## Al9NiRu2Ti4 [No. 99], Mn substitutional on Ti (Mn_Ti) (site 4 of 4), 1 out of 8
HSE06 results
highest spin magnetic moment among all atomic sites: 4.045 μ_B

## Ga3Al3Zn2Ti4 [No. 8]
r2SCAN results
average DOS within approximately ±0.4 eV of the Fermi level: 0.428 states/eV per atom
enthalpy of mixing ΔH_mix from the Cmmm end members Ti2ZnAl3 and Ti2ZnGa3: -5.635 meV/atom

## HfTi2N3 [P4/nmm], C substituting for N (next to 6 Ti), 1 in 24
HSE03 results
average DOS within approximately ±0.4 eV of the Fermi level: 0.320 states/eV per atom

## Cu4Pt [No. 87]
SOGGA results
theoretical energy band gap: 0.00 eV

## Pd9Hf2La [No. 123], Pt substitutional on Pd (Pt_Pd) (site 1 of 4), 1 out of 18
PET-OMAD-S (machine-learned potential) results
ΔE_sub: -0.09 eV

## AlInAg6 [No. 123], Pt substitutional on Ag (Pt_Ag) (next to 8 Ag, 2 Al and 2 In), 1 out of 24
OFR2 results
remark: doubtful: it includes the strain energy of another functional's geometry
ΔE_sub: -0.82 eV

## Al3NiTi2, film, in (10-10) orientation,, around 9 Å in thickness, indices relative to the ordered structure's axes
PBEsol+DMFT results
theoretical energy band gap: 0.00 eV

## ZnPd6Si [No. 139]
PET-OMat-S (machine-learned potential) results
minimum optical phonon frequency ω_min at the Γ point (imaginary modes negative): 93.30 cm-1

## CuBa2Si2O7 [No. 113]
r²SCANh results
theoretical energy of the lowest unoccupied state relative to the highest occupied state: 2.777 eV
highest spin magnetic moment among all atomic sites: 0.754 μ_B

## Sb4In2Se7SCl2 [P1]
PBEsol results
heat of formation: -0.44 eV per atom

## AlNb4C3 MAX phase, Mo substitutional on Nb (Mo_Nb) (3-fold site), Mo doping level: 12.5%
PBEsol results
average DOS within approximately ±0.4 eV of the Fermi level: 0.356 states/eV per atom

## GaZn4Au(110) slab [No. 123], 4.8 Å slab
HISS results
remark: doubtful
work function: 4.53 eV

## AlSiTe [No. 166]
LDA results
harmonic average of the effective mass of holes over crystal directions: 0.307 mₑ

## Pt14MoV [No. 123], neutral Pt-site vacancy (v_Pt) (site 4 of 5), 32-atom host supercell, chemical potentials taken from the elemental phases
PBEsol results
defect formation energy: 1.47 eV

## Pt3Au [R-3m], neutral B interstitial, 36-atom cell
HSE06 results
average DOS within approximately ±0.4 eV of the Fermi level: 0.773 states/eV per atom

## Ta14MoW [Cmmm]
EAM (force field) results
S-wave velocity of the polycrystalline material: 2.104 km/s
θ_D from elastic constants: 269.9 K